Simulation summary

- β-Si3N4(0001) with 6.0 NH2 and 6.0 NH per nm², N atom (in C4H14N3Zr; bonded to 2 C and Zr; one of 2 alike) of the adsorbed product of the step N-Zr(NMe2)3* + NH3 → N-Zr(NH2)(NMe2)2* + HNMe2 (earlier: Zr(NMe2)4 binds at N-H and loses NMe2 as HNMe2), coverage 0.67 per nm²: PBEsol ΔSCF on r²SCAN+rVV10 geometries (remark: its lab check passed, but had no case like this; the product may have lower forms) core-level N 1s binding energy (from the vacuum level of the adsorbate-free surface, calibrated to one measured line) 401.36 eV, core-level N 1s binding-energy shift (relative to the substrate's own line) 0.80 eV
- silanol-terminated SiO<sub>2</sub> (α-cristobalite, (101) face) with 4.9 single ≡Si–OH sites per nm², N atom (in C2H8NSi; bonded to H, C and Si; accepting an H bond from O, donating an H bond to O) of the adsorbed product of the step O-SiH2(NEt2)* → O-SiH2(NHEt)* + CH2=CH2 (earlier: SiH2(NEt2)2 binds at O-H and loses NEt2 as HNEt2), surface concentration Γ = 0.61 nm⁻²: r²SCAN ΔSCF on r²SCAN+rVV10 geometries (remark: its lab check passed, but had no case like this; the product may have lower forms) core-level N 1s binding energy (from the vacuum level of the adsorbate-free surface, calibrated to one measured line) 404.36 eV